transition state 2 for Si-N bond breaking in the silicon nitride model cluster Si(NH$_{2}$)$_{2}$(OH)-NHSiH$_{3}$ by H$_{3}$O⁺ in aqueous acid, 6 further explicit waters, etchant at 1 mol/L, associative path; at this point: 2 H transfers
functional: ωB97M-V/SMD//B3LYP-D4
Si-N Wiberg bond order (bond to the leaving group): 0.77
intrinsic atomic orbital charge on the central Si: 1.77 e
intrinsic atomic orbital charge on the leaving N: -1.19 e

third intermediate in the aqueous cleavage of the Si-N bond of Si(NHSiH3)F2-NHSiH3 (a cluster model of silicon nitride) by HF with HCl, 3 further explicit waters, etchant at 1 mol/L, its parts already together, associative path; at this point: adduct
functional: ωB97M-V/SMD//B3LYP-D4
Si-N Wiberg bond order (bond to the leaving group): 0.59
intrinsic atomic orbital charge on the central Si: 1.99 e
intrinsic atomic orbital charge on the leaving N: -0.98 e

the third transition state in the aqueous cleavage of the Si-N bond of Si(NHSiH3)(NH2)2-NHSiH3 (a cluster model of silicon nitride) by HF with H3PO4, 3 further explicit waters, etchant at 1 mol/L, its parts already together, associative path; at this point: 2 H transfers
functional: ωB97M-V/SMD//B3LYP-D4
Si-N Wiberg bond order (bond to the leaving group): 0.57
intrinsic atomic orbital charge on the central Si: 1.75 e
intrinsic atomic orbital charge on the leaving N: -1.07 e

the first intermediate in the aqueous cleavage of the Si-N bond of SiF2-NH in the ring SiF2NH(SiH2NH)3 (a cluster model of silicon nitride) by HF with H3O⁺, 3 further explicit waters, etchant at 1 mol/L, its parts already together, associative path; at this point: adduct
functional: ωB97M-V/SMD//B3LYP-D4
Si-N Wiberg bond order (bond to the leaving group): 0.70
intrinsic atomic orbital charge on the central Si: 1.92 e
intrinsic atomic orbital charge on the leaving N: -1.17 e

second intermediate for Si-N bond breaking in wet etching of silicon nitride by aqueous OH⁻ (cluster model Si(OH)$_{3}$-NHSi(NH$_{2}$)$_{3}$), 3 further explicit waters, etchant at 1 mol/L, associative path; at this point: adduct
functional: ωB97M-V/SMD//B3LYP-D4
Si-N Wiberg bond order (bond to the leaving group): 0.36
intrinsic atomic orbital charge on the central Si: 1.85 e
intrinsic atomic orbital charge on the leaving N: -0.95 e

the fourth intermediate in the aqueous cleavage of the Si-N bond of Si(NH2)F2-N(SiH3)2 (a cluster model of silicon nitride) by H2PO4⁻, 3 further explicit waters, etchant at 1 mol/L, associative path; at this point: adduct
functional: ωB97M-V/SMD//B3LYP-D4
Si-N Wiberg bond order (bond to the leaving group): 0.61
intrinsic atomic orbital charge on the central Si: 1.84 e
intrinsic atomic orbital charge on the leaving N: -1.32 e

the third transition state in the aqueous cleavage of the Si-N bond of Si(CH2SiH3)(OH)2-NHSiH3 (a cluster model of SiCN) by F⁻ with NH4⁺, 3 further explicit waters, etchant at 1 mol/L, its parts already together, associative path; at this point: H transfer
functional: ωB97M-V/SMD//B3LYP-D4
Si-N Wiberg bond order (bond to the leaving group): 0.34
intrinsic atomic orbital charge on the central Si: 1.77 e
intrinsic atomic orbital charge on the leaving N: -0.94 e

first intermediate in the aqueous cleavage of the Si-N bond of Si(NH2)(OH)2-NHSiH3 (a cluster model of silicon nitride) by HF with HCl, 3 further explicit waters, etchant at 1 mol/L, its parts already together, associative path; at this point: adduct
functional: ωB97M-V/SMD//B3LYP-D4
Si-N Wiberg bond order (bond to the leaving group): 0.78
intrinsic atomic orbital charge on the central Si: 1.85 e
intrinsic atomic orbital charge on the leaving N: -1.19 e
Si-F Wiberg bond order (new bond): 0.50